Calculated properties

orthorhombic LaInO3 (space group Pnma), Re substituting for In, 12.5% Re by r2SCAN -> net spin magnetization integrated over the cell 2 Bohr magnetons, max. atomic spin moment m_s 1.195 Bohr magnetons
ZrNi4P2 (space group P42/mnm), Nb substituting for Zr, 1 in 4 by HSE06 (remark: doubtful: the average over energy may be far from the value at the Fermi level itself, and can even change the other way) -> density of states within about 0.4 eV of the Fermi energy 0.476 states/eV per atom